SiHMe3 adsorbed on α-cristobalite SiO2(101) with 4.9 single silanols per nm², intact molecule, surface coverage 0.61 nm^-2 by r2SCAN+rVV10 (remark: this method missed its lab check) => adsorption energy, defined as E(adsorbate/surface) − E(surface) − E(free adsorbate) -0.42 eV